the activated complex through which SiCl₃CH₂CH₃ and Zn(C₂H₅)₂ exchange ligands in the gas phase to form SiCl₂(CH₂CH₃)₂ and Zn(C₂H₅)Cl (on the singlet potential energy surface) was studied in ωB97X-D3(BJ), where its breaking Si–Cl bond length equals 2.14 Å, its bond order (Mayer) of the Si–Cl bond undergoing cleavage equals 0.95, its breaking Zn–C bond length equals 2.10 Å, its bond order (Mayer) of the Zn–C bond undergoing cleavage equals 0.54, its incipient Si–C bond distance equals 2.31 Å and its MBO of the forming Si–C bond equals 0.52.